DFT results

Q: What does r²SCAN on r²SCAN+rVV10 geometries give for the adsorbed product of the step CCTBA → CO* + C11H10Co2O5* (CCTBA dissociates at its Co-C bond) on bare Al(111) (coverage 0.91 per nm²) (remark: the product may have lower forms)?
A: The work function of the adsorbate-covered surface is 3.95 eV.

Task: estimate the r²SCAN on r²SCAN+rVV10 geometries result for the adsorbed product of the step GeH4 → GeH3* + H* on clean Co(0001) (adsorption density 1.19 nm⁻²) (remark: the product may have lower forms).
Answer: work function of the adsorbate-covered surface 4.47 eV

Task: estimate the r²SCAN on r²SCAN+rVV10 geometries result for the adsorbed product of the step Hf(NMe2)4 → Hf(NMe2)3* + NMe2* on clean Ta(110) (adsorption density 0.81 nm⁻²) (remark: the product may have lower forms).
Answer: work function of the adsorbate-covered surface 3.07 eV

Task: estimate the r²SCAN on r²SCAN+rVV10 geometries result for intact adsorbed SiH2Cl2 on distorted form of the adsorbate-free c-TaN(100) surface (adsorption density 0.65 nm⁻²) (remark: the thin slab distorts; the surface is metastable, as it has a lower form; at best metastable, as a reacted form is lower).
Answer: work function of the adsorbate-covered surface 3.51 eV